Q: What does r2SCAN give for the (110) surface of NbMo2 [I4/mmm] (13.4 Å film)?
A: The density of states within about 0.2 eV of the Fermi level is 0.636 states/eV per atom.

Q: What does PBEsol give for the Au4In2Sb(10-11) surface [R-3m, No. 166] (15.6 Å film)?
A: The density of states within about 0.2 eV of the Fermi level is 0.400 states/eV per atom.

Task: estimate the LDA result for Mg2PdSc [F-43m, No. 216].
Answer: density of states within about 0.2 eV of the Fermi level 0.869 states/eV per atom and mean Fermi velocity 3.602 10⁵ m/s

Task: estimate the LDA result for the Li2SiZn(0001) surface [P6_3/mmc, No. 194] (8.1 Å film).
Answer: density of states within about 0.2 eV of the Fermi level 0.105 states/eV per atom

Q: What does r2SCAN give for Fe2Sb3 [R-3c, No. 167]?
A: The density of states within about 0.2 eV of the Fermi level is 0.681 states/eV per atom, the spin polarisation near the Fermi level is -33.01 % and the largest spin moment on one atom is 1.609 μB.

Q: What does r2SCAN give for the (010) surface of NbV2C [Cmcm] (13.2 Å film)?
A: The density of states within about 0.2 eV of the Fermi level is 0.667 states/eV per atom.

Q: What does PBEsol give for the (100) surface of SnAs [I4mm] (9.9 Å film)?
A: The density of states within about 0.2 eV of the Fermi level is 0.677 states/eV per atom.

Q: What does MGGAC give for C5HfNb2Ta2 [C2/m, No. 12]?
A: The density of states within about 0.2 eV of the Fermi level is 0.294 states/eV per atom.

Q: What does PBEsol give for Nb6PdV [I4/mmm, No. 139]?
A: The density of states within about 0.2 eV of the Fermi level is 0.937 states/eV per atom.

Task: estimate the HSE06 result for a (100)-oriented slab of Fe3Ir8 (about 8 Å thick ({510} on the underlying cubic axes), with Co for the outermost Ir).
Answer: density of states within about 0.2 eV of the Fermi level 0.530 states/eV per atom, spin polarisation near the Fermi level 5.74 % and largest spin moment on one atom 3.565 μB

Q: What does HISS give for the FePt2(001) surface [I4_1/amd, No. 141] (17.2 Å film)?
A: The density of states within about 0.2 eV of the Fermi level is 0.313 states/eV per atom, the spin polarisation near the Fermi level is 3.14 % and the largest spin moment on one atom is 3.670 μB.

Task: estimate the PBEsol result for the Au4La3Sn2(010) surface [C2/m, No. 12] (9.4 Å film).
Answer: density of states within about 0.2 eV of the Fermi level 0.583 states/eV per atom

Task: estimate the LDA result for the B2CoMo2(100) surface [Immm, No. 71] (7.9 Å film) (remark: doubtful: the cells may differ in a second way, such as a distortion that only some of them made, so their differences needn't come from the stated change).
Answer: density of states within about 0.2 eV of the Fermi level 0.717 states/eV per atom

Q: What does LDA give for the (100) surface of Zr2Sb [I4/mmm] (10.2 Å film)?
A: The density of states within about 0.2 eV of the Fermi level is 1.106 states/eV per atom.

Q: What does r²SCAN+SOC give for the L12 Sn3U(111) surface (7.9 Å film) (remark: not the ground state; doubtful)?
A: The density of states within about 0.2 eV of the Fermi level is 0.542 states/eV per atom.

Task: estimate the MS-B86bl result for the CuP2Zr(100) surface [P4/nmm, No. 129] (7.1 Å film).
Answer: density of states within about 0.2 eV of the Fermi level 0.321 states/eV per atom

Q: What does r²SCAN+D3(BJ)-ATM give for the Cd2Th(11-20) surface [P6/mmm, No. 191] (12.5 Å film) (remark: doubtful)?
A: The density of states within about 0.2 eV of the Fermi level is 0.818 states/eV per atom.

Q: What does SCAN+rVV10 give for the (100) surface of Y2ScAu [Imm2] (5.4 Å film)?
A: The density of states within about 0.2 eV of the Fermi level is 1.175 states/eV per atom.

Task: estimate the r²SCAN+D3(BJ) result for a sheet of Hf2Zr3Se4Te6 [Cm] (1 layer).
Answer: density of states within about 0.2 eV of the Fermi level 0.157 states/eV per atom

Task: estimate the HISS result for the (101) surface of ZrTaC2 [P4/nmm] (9.1 Å film).
Answer: density of states within about 0.2 eV of the Fermi level 0.165 states/eV per atom

Task: estimate the SG4 result for the BiIn2Te(001) surface [Cmcm, No. 63] (12.4 Å film) (remark: doubtful).
Answer: density of states within about 0.2 eV of the Fermi level 0.230 states/eV per atom

Task: estimate the r2SCAN result for the Hg2ORb4(010) surface [C2/m, No. 12] (6.3 Å film).
Answer: density of states within about 0.2 eV of the Fermi level 0.596 states/eV per atom

Q: What does r2SCAN give for a (10-10)-oriented slab of AgLuSn (about 8 Å thick, with Au for the outermost Ag)?
A: The density of states within about 0.2 eV of the Fermi level is 0.611 states/eV per atom.

Q: What does v2-sregTM give for the Al6FeGe2(10-10) surface [P-62m, No. 189] (17.5 Å film)?
A: The density of states within about 0.2 eV of the Fermi level is 0.259 states/eV per atom.

Q: What does mBEEF give for the Pd2SnY(10-10) surface [P6_3/mmc, No. 194] (11.8 Å film)?
A: The density of states within about 0.2 eV of the Fermi level is 0.469 states/eV per atom.

Q: What does PBEsol give for the NiPZr4(101) surface [P4/mcc, No. 124] (4.1 Å film)?
A: The density of states within about 0.2 eV of the Fermi level is 1.063 states/eV per atom.

Task: estimate the WC result for Sr2Pd2Ag [P4/mbm] (remark: doubtful).
Answer: density of states within about 0.2 eV of the Fermi level 0.486 states/eV per atom

Task: estimate the vdW-DF3-opt2 result for a (010)-oriented slab of In2Sc3Se6 (about 12 Å thick (on the ordered crystal's own axes), with Bi for the outermost In).
Answer: density of states within about 0.2 eV of the Fermi level 0.324 states/eV per atom

Task: estimate the rVV10 result for the P3Tc2(100) surface [C2/m, No. 12] (20.4 Å film).
Answer: density of states within about 0.2 eV of the Fermi level 0.393 states/eV per atom

Task: estimate the r2SCAN result for the Au5Pd4(100) surface [I4/mmm, No. 139] (4.3 Å film) (remark: doubtful).
Answer: density of states within about 0.2 eV of the Fermi level 0.747 states/eV per atom

Task: estimate the OFR2 result for BaZn2 [Imma].
Answer: density of states within about 0.2 eV of the Fermi level 0.615 states/eV per atom

Task: estimate the PBEsol result for a (110)-oriented slab of GaNi2Zr (about 8 Å thick, with Al for the outermost Ga).
Answer: density of states within about 0.2 eV of the Fermi level 0.595 states/eV per atom